Simulation summary

| Formula | Space group | Case | Theory | Result |
|---|---|---|---|---|
| tetragonal SrAl2HfO6 | P4/mmm, tetragonal | external pressure of 3 GPa | DFT-PBE | lattice constant a 3.700 Å; lattice constant c 7.416 Å; density 6.805 g/cm³; mean distance to the nearest neighbour 1.988 Å; shortest distance from Hf to its first shell of neighbours 2.451 Å; longest distance from Hf to its first shell of neighbours 2.616 Å |
| α-quartz SiO2 | - | - | PBE+D3 | energy relative to the C2221 structure -30.47 meV/atom |